ordered In0.125Ga0.625Al0.25N (P3m1), neutral nitrogen vacancy (V_N) (site 3 of 8), 48-atom cell, from the pure elements by MACE-MPA-0 (machine-learned potential) → defect formation energy 3.39 eV
barium zinc diphosphate (P-1), zinc-site mercury (Hg_Zn), 1 in 4 by DD-RSH-CAM → calculated largest eigenvalue gap in the neighborhood of the Fermi level 7.800 eV, calculated energy of the lowest unoccupied state relative to the highest occupied state 7.800 eV
SrAu2ZnGa (I-4m2) by HSEsol → D(E) averaged from about 0.4 eV below to about 0.4 eV above E_F 0.406 states/eV per atom
BaMnN3, (100) thin film, about 8 Å thick (on the ordered crystal's own axes) by DFT (r2SCAN) → D(E) averaged from about 0.2 eV below to about 0.2 eV above E_F 0.408 states/eV per atom
CaMgLa4Zn6 (I4/mmm) by DFT (r2SCAN) → volume 24.7 Å3/atom
wolframite-type nickel(II) molybdate (P2/c), molybdenum-site tantalum (Ta_Mo), 1 in 4 by SOGGA11 → largest single-site spin moment (m_max) 1.504 Bohr magnetons
Mg4AuZn3 (R-3m), (10-10) surface, 6.6 Å film by r2SCAN+SOC → work function φ 3.99 eV
TiHf2NbO8 (P1), neutral hafnium vacancy (V_Hf) (site 1 of 2), 36-atom cell by DFT-PBEsol → average displacement of first-nearest-neighbor atoms away from the defect site 0.179 Å, largest displacement magnitude among host-lattice atoms 0.336 Å
ScSH (P-6m2), (11-20) face, 8.7 Å film by DFT-PBEsol → surface formation energy 1.41 J m⁻²
β-barium fluorozirconate, (110) face, 12.6 Å film by DFT-PBEsol → surface formation energy 0.31 J m⁻²
TaNbCAs (P-6m2), Si substituting for As (next to 6 Nb), 1 in 8 by hybrid DFT (HSE06) → D(E) averaged from about 0.4 eV below to about 0.4 eV above E_F 0.267 states/eV per atom
ordered Mg2RhSn0.5Ge0.5 (P-6m2), (11-20) face, 8.8 Å film by DFT (r2SCAN) → calculated band gap E_g 0.00 eV